Simulation summary

Task: estimate the RPBE+D4 result for H migration in bulk Mo (remark: the same calculation in r2SCAN missed its lab check).
Answer: E(substitutional H) − E(most stable H state there) 2.29 eV and interstitial H energy relative to the most stable H site there 0.00 eV

Task: estimate the DFT-PBEsol result for H diffusion along the coincidence interface between Mo (110) and Ru (0001) (CSL-type match of 15:16 surface cells, in-plane rotation 24.7°, Ru strain 3% and 0.9%) (remark: the same calculation in r2SCAN missed its lab check; an idealized interface).
Answer: E(substitutional H) − E(most stable H state there) 1.52 eV and interstitial H energy relative to the most stable H site there 0.00 eV

Task: estimate the RPBE result for H diffusion along the coincidence interface of Rh(111) with N-terminated wurtzite AlN(000-1) (coincidence-site match of 4:3 surface cells, θ = 30°, AlN strain -0.1%, -0.1%) (remark: the same calculation in r2SCAN missed its lab check; an idealized interface).
Answer: E(substitutional H) − E(most stable H state there) 0.18 eV and interstitial H energy relative to the most stable H site there 0.00 eV

Q: What does RPBE give for GB diffusion of H in the Σ5 (210)[001] symmetric tilt GB of fcc Ag (remark: the same calculation in r2SCAN missed its lab check)?
A: The E(substitutional H) − E(most stable H state there) is 0.12 eV and the interstitial H energy relative to the most stable H site there is 0.00 eV.

Q: What does RPBE give for H diffusion along the coincidence interface of Ru(0001) with TiN(001) (coincidence-site match of 16:11 surface cells, θ = 4.3°, TiN strain 3.1%, -0.2%) (remark: the same calculation in r2SCAN missed its lab check; an idealized interface)?
A: The E(substitutional H) − E(most stable H state there) is 0.10 eV and the interstitial H energy relative to the most stable H site there is 0.00 eV.